DFT results

With DD-r2SCANH+SOC, we obtain for HgIn4P4Se (R3m, no. 160) a calculated band gap of 1.02 eV.
With HSE03, we obtain for ScAu4Zn (P-1, no. 2) a calculated band gap of 0.00 eV.
Calculations on ordered RbGaSi0.5Ge0.5 (P-6m2, no. 187) (+3% biaxial (0001) strain at constant perpendicular cell length) with B1WC yield a calculated band gap of 0.50 eV.
Measurements on unstrained GeO2 (rutile, P42/mnm) find a band gap of 4.68 eV. With HSE12s, we obtain for rutile germanium dioxide (under +3% shear between [001] and [110]) a calculated band gap of 4.65 eV.
Calculations on B3AlP3As (Pmm2, no. 25) with hybrid DFT (HSE06) yield a calculated band gap of 0.67 eV.
With DFT (r2SCAN), we obtain for CuTlGeS4 (I-4) a calculated band gap of 0.76 eV.
As measured, BeTe (F-43m) at ambient pressure has a band gap of 2.8 eV. With DFT (r2SCAN), we obtain for wurtzite beryllium telluride (pressure: 4 GPa) a calculated band gap of 2.40 eV.
Measurements on LiCdP (F-43m) find a band gap of 1.3 eV (half-Heusler). With hybrid DFT (HSE06), we obtain for half-Heusler LiCdP a calculated band gap of 1.43 eV.
With hybrid DFT (HSE06), we obtain for Cd5S3Se2 (R3m) a calculated band gap of 1.61 eV.
Calculations on YPd5Ge (P4/mmm, no. 123) with hybrid DFT (HSE06) yield a calculated band gap of 0.00 eV.
With hybrid DFT (HSE06), we obtain for HfMo3SSe5Te2 (Pm) a calculated band gap of 0.00 eV.
With SCAN, we obtain for Rb2HfBr4I2 (C2/m) (-1.2% uniaxial strain along [010]) a calculated band gap of 3.15 eV.
With evGW0@r2SCAN, we obtain for PCl2Br (P1) (on the lattice of AsCl2Br) a calculated band gap of 4.85 eV.
With TASK, we obtain for In3NbO4 (Imm2, no. 44) a calculated band gap of 2.01 eV.
With r2SCAN-L, we obtain for ordered Cd0.5Hg0.5S (I-42d, no. 122) (+0.5% isotropic strain within the (100) plane) a calculated band gap of 0.44 eV.
Calculations on Zn3S2Te (I-4m2, no. 119) (uniaxial strain ∥ [001]: -1.5%) with DD-RSH-CAM yield a calculated band gap of 2.55 eV.
With hybrid DFT (HSE06), we obtain for KLiZnO2 (P3m1) a calculated band gap of 3.36 eV.
With DFT (r2SCAN), we obtain for ordered Cs0.5Rb0.5LiTe (P4mm, no. 99) a calculated band gap of 2.75 eV.
In the lab, AlN (zincblende, F-43m) at ambient pressure shows a band gap of 5.4 eV (298 K). Calculations on cubic aluminum nitride (F-43m, no. 216) (pressure: 3 GPa) with TASK yield a calculated band gap of 4.67 eV.
With DFT-PBEsol, we obtain for ordered Cd0.75Hg0.25TlCl (I-42m, no. 121) (+2.4% biaxial (001) strain at constant perpendicular cell length) a calculated band gap of 0.00 eV.
With hybrid DFT (HSE06), we obtain for Ca3La2 (R-3m, no. 166) (pressure: 4 GPa) a calculated band gap of 0.00 eV.
With DSH+SOC, we obtain for ordered LiCl0.75Br0.25 (Pm-3m, no. 221) (-1.2% isotropic strain within the (001) plane) a calculated band gap of 8.95 eV.
Calculations on CaLaIr (I4mm, no. 107) (at the lattice parameters of CaLaNi) with hybrid DFT (HSE06) yield a calculated band gap of 0.00 eV.
Calculations on Be2SSe (P-4m2) (-1.6% uniaxial strain along [110]) with hybrid DFT (HSE06) yield a calculated band gap of 3.31 eV.